ZnV₃O₇ (zinc vanadium oxide) [Pnma, no. 62] was studied in hybrid DFT (HSE06), where its calculated VBM–CBM gap equals 3.35 eV.

Within DFT (r2SCAN), the (0001) surface of ErFe4B [P6/mmm] is found to have a surface energy per unit area of 2.44 J/m².

Ti2Sn3O10 [Cmm2] was studied in HSE06 with independent particles, where its Abbe number from the HSE06 band structure equals 25.9, its HSE06 high-frequency dielectric constant in the independent-particle approximation equals 4.28 and its optical absorption coefficient at 193 nm (HSE06 bands) equals 53.25 per μm.

SrBi₂Te₄ (strontium bismuth telluride) [R3̄m, no. 166] was studied in DFT (r2SCAN), where its ε_inf equals 13.67.

CsNdMnS3 [Cmcm] was studied in r2SCAN+rVV10 (remark: 4f moments left out), where its highest magnetic moment on any atom equals 4.02 μ_B, its μ_0M_s equals 0.00 T and its energy of the lowest non-ferromagnetic order relative to the ferromagnetic state equals -70 meV per magnetic atom.

Within r2SCAN+rVV10, the Sr-Zn-Al compound Sr₂ZnAl [R3m, no. 160] (remark: the magnetic order is undecided) is found to have a net spin moment of 0.04 μB per atom.

Within HSE06+D3, In₂Mg₂SeS₄ [P3̄m1, no. 164] is found to have a calculated minimum vertical gap between the valence and conduction bands of 1.50 eV, a bandgap calculated with spin–orbit coupling (SOC) of 1.37 eV, a ρ of 4.06 g/cm3 and a formation energy with respect to competing phases of 55 meV atom⁻¹.

Within Boltzmann equation in r2SCAN, ZnCu₂SiSe₂S₂ [C2, no. 5] is found to have a wave-like tunneling fraction of the lattice thermal conductivity at 300 K from the Boltzmann transport equation with r2SCAN of 1.71 %, a κ_ph anisotropy ratio (max/min, 300 K, r2SCAN-BTE) of 1.05, a minimum principal component of κ_ph(300 K) from the BTE at the r²SCAN level of 5.56 W m⁻¹ K⁻¹, a r2SCAN BTE mode-averaged phonon linewidth normalized by frequency at 300 K of 2.43 % and an average lattice thermal conductivity at 300 K (r2SCAN) of 5.69 W m⁻¹ K⁻¹.